* YScSnSe4 (R3m, rhombohedral): r2SCAN+rVV10 with the gap of HSE06, with independent particles film's extinction coefficient k at 365 nm 2.11, film's refractive index n at 365 nm 4.18